1. Ge(111):H, neutral N atom on Ge's site, 1.25 nm² cell: RPBE//r2SCAN+rVV10 (remark: r2SCAN+rVV10 missed its lab check) E_seg(8→1) (negative = favourable) -1.39 eV, ΔE_seg from layer 8 to layer 2 (negative values favour segregation) -0.45 eV, segregation energy from layer 8 to layer 3, negative if favorable -0.24 eV, energy of the substituent in layer 4 relative to layer 8 (negative if favourable) -0.02 eV, ΔE_seg, L8 → L1 plus desorption of that site's H as ½ H2 (negative if favourable) -1.02 eV
2. clean GaAs(001)-c(4×4)β, strained by +3.0% in its plane, neutral C atom on As's site, 1.35 nm² cell: RPBE//r2SCAN+rVV10 (remark: r2SCAN+rVV10 missed its lab check; may include the trapping of the dopant's carrier) E_seg(8→1) (negative = favourable) 0.02 eV, segregation energy from the eighth atomic layer to the second atomic layer (a fourfold site next to two anions) (negative if favourable) -0.16 eV, segregation energy from the eighth atomic layer to the second atomic layer (a threefold site next to one anion) (negative if favourable) -0.11 eV, energy of the substituent in layer 4 relative to layer 8 (negative if favourable) -0.49 eV, segregation energy to the sixth atomic layer, referenced to the eighth layer (negative if favorable) -0.03 eV